Calculated properties

ωB97X gives ordered Cs₀.₅K₀.₅MgSb₀.₅As₀.₅ in Imm2, #44 a ΔH_mix relative to CsKMg₂Sb₂ (P4mm) and CsKMg₂As₂ (P4mm) of 9.841 meV atom⁻¹.